{"formula": "CaHfN2", "sg": "I-42d", "xc": "r2SCAN meta-GGA", "average electron effective mass [m_e]": 0.52}